Computed values

Task: estimate the r2SCAN+rVV10 result for the reaction Ga-O + H2S → Ga-SH + H-O of one molecule with one Ga-O bond in amorphous-phase Ga2O3 (one bond chosen as representative, 1.88 Å long, coordination 4 O at the attacked Ga and 3 Ga at the leaving O, angles to the bond at that O 123° and 136°) (remark: this method missed its lab check on reaction energies; a learned potential made the glass; other bonds change too; the search is unsure in glasses with a metal; the molecule falls apart with no barrier; includes a lasting rearrangement of the glass).
Answer: product-state energy with the free molecule plus empty glass as the zero of energy (negative = more stable) 1.97 eV

Q: What does r2SCAN+rVV10//rev-vdW-DF2 give for the reaction Cu(hfac)* → Cu* + hfac* on Al/Cu-terminated η2-CuAl(001) (axes b < c < a) (hfac: hexafluoroacetylacetonate) (remark: this method puts whole depositions too far uphill)?
A: The reaction energy for separately adsorbed reactants and products is 0.44 eV.

Task: estimate the HSE06-D3(BJ)//r2SCAN+rVV10 result for the reaction SnH2* → SnH* + H* (decomposition of an adsorbed fragment; the group's H moves to a surface Ge atom that is two bonds from its site) bridging the two atoms of one dimer (Ge and Ge) on otherwise clean Si(001)-2×1, with its top layer of Ge (2.36 nm² cell) (remark: not checked against measurements).
Answer: total-energy change on reaction -0.46 eV

Q: What does rev-vdW-DF2 on r2SCAN+rVV10 geometries give for the reaction Zr-O + CH3OH → Zr-OCH3 + H-O of one molecule with one Zr-O bond in amorphous-phase ZrO2 (bond length 2.18 Å, site chosen for a low product, attacked atom Zr (6 O), leaving atom O (4 Zr, at 100°, 103° and 106° to the bond)) (remark: the same calculation in r2SCAN+rVV10 missed its lab check on reaction energies; a learned potential made the glass; other bonds change too; the search is unsure in glasses with a metal; the attacked bond doesn't fully break)?
A: The product-state energy with the free molecule plus empty glass as the zero of energy (negative = more stable) is -0.15 eV.

Q: What does rev-vdW-DF2 on r2SCAN+rVV10 geometries give for the reaction Si-O + HBr → Si-Br + H-O of one molecule with one Si-O bond in Si28B6P4O75 model of BPSG with three B and two P for every 14 Si (for one reaction site picked to give a low-energy transition state, where O joining 1 B and 1 Si at 123° is displaced from Si bonded to 4 O, breaking a 1.62 Å bond) (remark: the same calculation in r2SCAN+rVV10 missed its lab check on reaction energies; the glass is a bond-switching model; other bonds change too)?
A: The product-state energy with the free molecule plus empty glass as the zero of energy (negative = more stable) is 0.62 eV.

Task: estimate the r2SCAN+rVV10//rev-vdW-DF2 result for the reaction Al(C2H5)2(hfac)* → Al(C2H5)(hfac)* + C2H5* on Al/Cu-terminated θ-CuAl2(101) (hfac: hexafluoroacetylacetonate) (remark: this method puts whole depositions too far uphill).
Answer: reaction energy for separately adsorbed reactants and products -0.52 eV

Task: estimate the rev-vdW-DF2 result for CH2N* → HCN* + H* on the Al-terminated Ni2Al3(10-11) surface (remark: not checked against measurements).
Answer: reaction energy for separately adsorbed reactants and products 0.16 eV

Task: estimate the PBE0-D3(BJ) on r2SCAN+rVV10 geometries result for the reaction Se-Se + CH3OH → Se-OCH3 + H-Se of one molecule with one Se-Se bond in amorphous GeSe2 (at one 2.38 Å bond picked for a low transition state, with the attacked Se bonded to 1 Ge and 1 Se, and the leaving Se to 1 Ge and 1 Se at an angle of 96° to the bond) (remark: the same calculation in r2SCAN+rVV10 missed its lab check on reaction energies; a learned potential made the glass; counted from a lower form of the glass).
Answer: product-state energy with the free molecule plus empty glass as the zero of energy (negative = more stable) 0.99 eV

Q: What does RPBE//rev-vdW-DF2 give for Ta(CH3)2(NH)* decomposition to Ta(CH3)2* and NH* over the N-terminated (10-11) facet of epsilon-TaN (remark: this method puts whole depositions too far uphill)?
A: The reaction energy for separately adsorbed reactants and products is 0.43 eV.

Q: What does r2SCAN+rVV10//rev-vdW-DF2 give for the Langmuir–Hinshelwood step H2O* + Cl* → HCl* + OH* on the (111) surface of Ir precovered with 7.8 Cl per nm² (surface cell area 1.03 nm²) (remark: not checked against measurements; the layer rearranges into a higher form than its reference, and a lower one may exist; the search may have missed a lower arrangement of the layer)?
A: The reaction energy for separately adsorbed reactants and products is 1.34 eV.

Q: What does optB88-vdW//rev-vdW-DF2 give for the ligand dissociation step Rh(acac)(CO)2(ad) → acac(ad) + Rh(CO)2(ad) on the (100) facet of Rh (acac: acetylacetonate) (remark: this method puts whole depositions too far uphill)?
A: The reaction energy for separately adsorbed reactants and products is 0.14 eV.

Task: estimate the r2SCAN on r2SCAN+rVV10 geometries result for the reaction Ge-Ge + CH3OH → Ge-OCH3 + H-Ge of one molecule with one Ge-Ge bond in amorphous-phase GeSe (at a 2.47 Å bond chosen as representative, where the Ge under attack is bound to 2 Se and 2 Ge and the departing Ge to 2 Se and 2 Ge, the latter's back bonds at 91°, 102° and 151° to the bond) (remark: the same calculation in r2SCAN+rVV10 missed its lab check on reaction energies; a learned potential made the glass; other bonds change too).
Answer: product-state energy with the free molecule plus empty glass as the zero of energy (negative = more stable) 1.97 eV

Task: estimate the PBE0-D3(BJ) on r2SCAN+rVV10 geometries result for the reaction Si-O + H2S → Si-SH + H-O of one molecule with one Si-O bond in Si36O75H6 model of amorphous SiO2 with a 1:6 OH-to-Si ratio (one bond selected for low ETS, r = 1.63 Å, CN(attacked Si) = 4 O, CN(leaving O) = 2 Si, θ(Si–O–Si) = 136°) (remark: the same calculation in r2SCAN+rVV10 missed its lab check on reaction energies; the glass is a bond-switching model).
Answer: product-state energy with the free molecule plus empty glass as the zero of energy (negative = more stable) 0.30 eV

Q: What does r2SCAN on r2SCAN+rVV10 geometries give for the reaction Ge-S + HBr → Ge-Br + H-S of one molecule with one Ge-S bond in amorphous-phase GeS2 (one site picked for a low-lying product, d(Ge–S) = 2.14 Å, ∠Ge–S–Ge = 104°, attacked Ge bound to 3 S, leaving S to 2 Ge) (remark: the same calculation in r2SCAN+rVV10 missed its lab check on reaction energies; a learned potential made the glass; the molecule splits at another bond first; the attacked bond doesn't fully break)?
A: The product-state energy with the free molecule plus empty glass as the zero of energy (negative = more stable) is -0.79 eV.

Q: What does r2SCAN on r2SCAN+rVV10 geometries give for the reaction Si-N + H2 → Si-H + H-N of one molecule with one Si-N bond in amorphous-phase Hf2Si2O5N2 (lowest obtained in a survey of bonds of the same type) (remark: the same calculation in r2SCAN+rVV10 missed its lab check on reaction energies; a learned potential made the glass; the search is unsure in glasses with a metal)?
A: The product-state energy with the free molecule plus empty glass as the zero of energy (negative = more stable) is -1.14 eV.

Task: estimate the rev-vdW-DF2 result for F transfer from adsorbed SiF3N(CH3)2 to the Si/Ti-terminated C54-TiSi2(131) surface (unit cell with a < b < c) to give SiF2N(CH3)2* and F* (remark: not checked against measurements).
Answer: reaction energy for separately adsorbed reactants and products -1.52 eV